## amorphous SiO2 with 4.1 OH/nm², Mo(C6H6)2 adsorbed on a full inhibitor layer of bis(dimethylamino)dimethylsilane (bound by SiMe2(NMe2)2 + H* → SiC4H12N* + C2H7N; 2.1 per nm²), less one molecule per cell,, 1.45 nm² supercell
transition-state theory on rev-vdW-DF2//r²SCAN+rVV10 results
remark: not checked against measurements; a structure isn't fully relaxed; one patch of a glass that a learned potential made; the reference layer relaxed to a lower form; the slab has a lower form; with estimated vibrations
Arrhenius E_des for intact molecular desorption at 250 °C: 0.54 eV
log10(k_des/s⁻¹) for molecular desorption at 150 °C: 10.0
log10(k_des/s⁻¹) for molecular desorption at 250 °C: 11.2
log10(k_des/s⁻¹) for molecular desorption at 350 °C: 12.0

## a-Si3N4 with an areal density of 4.3 per nm² for NH2 and 4.3 per nm² for NH, trichloro(cyclopentadienyl)hafnium adsorbed on a full inhibitor layer of acetylacetone (enol) (bound by Hacac + NH2* → C5H7O2* + NH3; 3.4 per nm²), 1.16 nm² supercell
transition-state theory on HSE06-D3(BJ)//r²SCAN+rVV10 results
remark: not checked against measurements; one patch of a glass that a learned potential made; the slab has a lower form; with estimated vibrations
Arrhenius E_des for intact molecular desorption at 250 °C: 1.14 eV
log10(k_des/s⁻¹) for molecular desorption at 150 °C: 7.1
log10(k_des/s⁻¹) for molecular desorption at 250 °C: 9.7
log10(k_des/s⁻¹) for molecular desorption at 350 °C: 11.5